1. TaH2 + H⁺ dissociation channel of isolated TaH3⁺: ωB97M-V//ωB97X-D3(BJ) (remark: not checked against measurements; a ground state's spin is unsure) dissociation energy D_0 8.92 eV
2. (0001) face of beta-Si3N4 bearing 6.0 NH2 and 6.0 NH species per square nanometre, Cl atom (in Cl4H5HfN3Ta; bonded to Ta; Cl-Ta 2.40 Å) of the adsorbed product of the step Hf-N-H* + TaCl5 → Hf-N-TaCl4* + HCl (earlier: HfCl4 binds at N-H and loses Cl as HCl, then NH3 replaces the grafted group's Cl with NH2, releasing HCl (three times)), coverage 0.67 per nm²: PBEsol ΔSCF on r²SCAN+rVV10 geometries (remark: its lab check passed, but had no case like this; the product may have lower forms) Cl 2p3/2 binding energy (referenced to the vacuum level of the adsorbate-free surface, calibrated to one measured line) 201.30 eV
3. Cl loss from Al(CH3)2Cl* to give Al(CH3)2* and Cl* on the Al-terminated (001) facet of θ-CuAl2 already covered by 10.9 N adatoms per nm², 1.46 nm² cell: r²SCAN+rVV10//rev-vdW-DF2 (remark: the same calculation in rev-vdW-DF2 missed its lab check on clean surfaces' barriers; the surface itself rearranges; may include a further rebuilding of the surface) forward barrier E_a,fwd, referenced to the adsorbed reactant 0.99 eV, activation energy of the reverse reaction from the separately adsorbed products 0.18 eV
4. gas-phase dissociation Nb(NtBu)Cl3⁺ → Nb(NtBu)Cl2⁺ + Cl: ωB97M-V//ωB97X-D3(BJ) (remark: not checked against measurements) dissociation energy D_0 2.79 eV
5. cleavage of Al(CH3)Cl2* into AlCl2* and CH3* on γ-TiAl(110) terminated by Al: optB88-vdW//rev-vdW-DF2 (remark: this method puts whole depositions too far uphill) Δ_rE for separately adsorbed species 0.34 eV
6. gaseous NFBr, name: bromofluoronitrogen: ωB97M-V//ωB97X-D3(BJ) (remark: not checked against measurements) ionization energy without geometry relaxation 10.66 eV, adiabatic ionization energy 10.38 eV, vertical electron affinity EA_v 1.31 eV, adiabatic electron affinity (anion is a weakly bound complex of fragments) 1.92 eV
7. the reaction RuF5* → RuF4* + F* on Al-terminated RuAl(100): RPBE//rev-vdW-DF2 (remark: this method puts whole depositions too far uphill) Δ_rE for separately adsorbed species -1.83 eV
8. oxygen vacancy in amorphous mixed In–Ga oxide, metal ratio In:Ga = 1:2, 180-atom sample no. 3: DFT-r2SCAN (remark: a learned potential made the glass; not checked against measurements) mean relative energy of all O-site configurations, each locally relaxed only, vs. the lowest-energy structure found, charge +2 1.60 eV, SD of the energy distribution over all O sites, charge +2, each site only locally relaxed 0.71 eV
9. 3-hexyne adsorbed on Co(0001), with a full layer of H in fcc hollows, coverage 1.19 per nm², intact: r²SCAN+rVV10 (remark: at best metastable, as a reacted form is lower in r2SCAN+rVV10) closest bonding distance of adsorbate C to surface Co 1.94 Å, largest C-C bond length change, adsorbed minus free molecule 0.154 Å
10. GeH4 adsorbed on bare NiSi(010), in the setting Pnma, whose b is the shortest axis, coverage 0.89 per nm², intact: rev-vdW-DF2 (remark: partly dissociated, with a bond stretched by over 18%; the thin slab distorts; the surface is metastable, as it has a lower form; at best metastable, as a reacted form is lower in r2SCAN+rVV10) closest bonding distance of adsorbate Ge to surface Ni 2.38 Å
11. CrB-type SrGe [Cmcm], r2SCAN structure, axes c < a < b: r²SCAN with spin–orbit coupling areal ballistic conductance for transport normal to the (111) plane 0.213 ×10¹⁵ S/m²
12. Si, Cu–Zn defect pair (Cu_i–Zn_Si), in its lowest form at each charge: DFT-r2SCAN (remark: the spin is unsure; one charge would lose its carrier to a band) E(+/0) - E_VBM -0.07 eV, shift per unit pressure of the (+1/0) defect level measured from the valence band edge, E_T − E_V -4 meV/GPa, pressure coefficient of E_C − ε(+1/0) -13 meV/GPa
13. wurtzite AlN [P63mc], Na on Al's site, in its lowest form at each charge: DD-r²SCAN (remark: not checked against measurements) relaxation volume of the defect with charge -2, electron chemical potential at the VBM 10.1 Å3, ΔV_rel (q = -2, E_F = E_C) -3.9 Å3, gradient of formation energy against tensile biaxial strain, (001) plane, charge -2, p-type limit (E_F at VBM) -463 meV/%, dE^f/dε under [100] uniaxial tension, charge state -2, E_F = E_V -165 meV/%
14. Ta at the Σ5 [001] symmetric tilt grain boundary with (310) boundary plane in fcc Cu, substituting for Cu, 1.24 solute atoms per nm²: LAK + Landauer transport (remark: the same calculation in r2SCAN missed its lab check on pure metals' clean boundaries; may not be converged) segregation-induced change in GB specific resistance 0.198 fΩ m², Sharvin-corrected specific resistance 0.355 fΩ m², average electron reflection coefficient 28.8 %, Landauer G/A 0.8122 ×10¹⁵ S/m²
15. gaseous PdCl2(cod), cod: 1,5-cyclooctadiene: ωB97M-V//PBE0-D3(BJ) spin multiplicity of the ground state 1
16. layered hexagonal GaN alloyed with Sc (8.33% of the cation sublattice), flat layers imposed, stress-free, one quasi-random Ga44Sc4N48 cell: HSE06 on r²SCAN+rVV10 geometries (remark: this method missed its lab check) calculated bandgap (counting any defect levels) 2.78 eV
17. gas-phase dissociative electron attachment e⁻ + styrene → C8H7⁻ (SMILES [CH]=Cc1ccccc1) + H: B2GP-PLYP-D3(BJ)//ωB97X-D3(BJ) (remark: not checked against measurements) reaction threshold energy from thermochemistry at 0 K 3.49 eV
18. amorphous InZnO_x (In/Zn = 1/5), Zn atom (bonded to 4 O; 1.86 Å from the defect) at an O vacancy (charge +2; the missing O was bonded to 4 Zn; nearest metals Zn at 1.9 Å, Zn at 2.3 Å, Zn at 2.3 Å, Zn at 2.6 Å and Zn at 3.1 Å): LAK on r²SCAN geometries (remark: such values missed their lab check; a learned potential made the glass) ⁶⁷Zn quadrupolar coupling constant C_Q -35.2 MHz
19. reaction Ti(CH3)2Cp2* → Ti(CH2)(CH3)Cp2* + H* on Al-terminated Al3Ti(110): RPBE//rev-vdW-DF2 (remark: it probably has a faster way to split; the reactant is unbound in this method, so this means little) forward barrier E_a,fwd, referenced to the adsorbed reactant 1.49 eV
20. reaction Mo(CH2CHCHCH2)3(g) + 3/2 (CH3)3CNH2(g) → Mo(s) + 3/2 CH3C(CH2)CH3(g) + 3 CH3CHCH2(g) + 3/2 CH3CN(g): ωB97M-V with measured sublimation enthalpies (remark: this method missed its lab check) enthalpy of reaction at 298 K -0.81 eV
21. Pca2_1 Hf0.5Zr0.5O2 (011) slab in vacuum (8 cation layers), polar axis c, Hf and Zr in alternate planes, 1×2 cell, with 1 × (OH⁻ added on the positive face and H⁺ added on the negative face) per 75 Å² cell: r²SCAN+rVV10 (remark: not checked against measurements) effective coordination number CN_eff for cation plane 1, starting from the surface with positive polarization charge 5.7, effective coordination number CN_eff for cation plane 2, starting from the surface with positive polarization charge 6.6, effective coordination number CN_eff for cation plane 3, starting from the surface with positive polarization charge 6.3, effective coordination number CN_eff for cation plane 4, starting from the surface with positive polarization charge 6.6, effective coordination number CN_eff for cation plane 5, starting from the surface with positive polarization charge 6.5, effective coordination number CN_eff for cation plane 6, starting from the surface with positive polarization charge 6.4
22. polar orthorhombic (Pca21) HfO2, (001) film at -1% biaxial strain, uniform polarization reversal through the tetragonal structure: HSE06 on r²SCAN+rVV10 geometries (remark: not checked against measurements) switching barrier E_b 82.4 meV per formula unit
23. amorphous InGaZnO4 with 6.9 OH per nm², reacted trisilylamine (split into H8NSi3 (on O) and H (on Ga)), coverage 0.86 per nm²: r²SCAN on r²SCAN+rVV10 geometries (remark: one small patch, and a learned potential made the glass; the surface is metastable, as it has a lower form; other products may be lower) vacuum level with the adsorbate relative to that of the adsorbate-free surface 0.24 eV
24. gas-phase reaction ReO3Et → ReO3 + Et: a collision-limit estimate on ωB97M(2)//PBE0-D3(BJ) (remark: not checked against measurements) log₁₀ of the upper-bound high-pressure-limit rate coefficient in s⁻¹ at 200 °C -16.9, log₁₀ of the upper-bound high-pressure-limit rate coefficient in s⁻¹ at 300 °C -10.5, log₁₀ of the upper-bound high-pressure-limit rate coefficient in s⁻¹ at 400 °C -6.1